Computed values

formula & case & functional & remark & segregation energy from the film's middle (negative if favorable) [eV per Sm] \\
\hline
substrate-free Hf$_{0.5}$Zr$_{0.5}$O$_2$ film 6 cation layers thick, cut parallel to the (-111) plane of the monoclinic P21/c crystal & Hf and Zr in alternate planes, bare, doped with 2 Sm for Hf and 1 O vacancy per 44 Å² cell, dopants in the second cation layer & r²SCAN on r²SCAN+rVV10 geometries & the same calculation in r2SCAN+rVV10 missed its lab check; includes a move of the O vacancy to the surface & -0.486 \\